Simulation summary

Within DFT-PBEsol, iron incorporated on the copper sublattice in L12 PtCu3 (1 in 24) is found to have a density of states within about 0.4 eV of the Fermi level of 0.467 states/eV per atom, a spin polarisation near the Fermi level of -13.13 %, a net spin moment of the cell of 4.056 μB and a largest spin moment on one atom of 3.133 μB.
MgScNi (space group P31m) was studied in hybrid DFT (HSE06), where its density of states within about 0.4 eV of the Fermi level equals 0.632 states/eV per atom.
Within DFT-PBEsol, La5Tl3 (space group C2/c) is found to have a density of states within about 0.4 eV of the Fermi level of 1.182 states/eV per atom.
Within DFT (r2SCAN), Li substituting for Mg in Mg2Sc6O (space group Fm-3m) (1 in 8) is found to have a density of states within about 0.4 eV of the Fermi level of 1.049 states/eV per atom.
Within mBEEF, a neutral native arsenic interstitial in As2 B1 Ga3 N2 (space group Cm) (32-atom cell) is found to have a density of states within about 0.4 eV of the Fermi level of 0.114 states/eV per atom.
A neutral hydrogen interstitial defect in tin silicide (Sn2Si3) (space group Cm) (30-atom cell) was studied in DFT (LDA), where its density of states within about 0.4 eV of the Fermi level equals 0.147 states/eV per atom.
Barium incorporated on the hafnium sublattice (15-fold site) in hafnium silicide (Hf5Si3) (space group P-31m) (1 in 30) was studied in hybrid DFT (HSE06), where its density of states within about 0.4 eV of the Fermi level equals 0.383 states/eV per atom.
Zr substituting for Ca (8-fold site) in Ca3RhZn3 (space group P-1) (1 in 12) was studied in hybrid DFT (HSE06), where its density of states within about 0.4 eV of the Fermi level equals 0.487 states/eV per atom.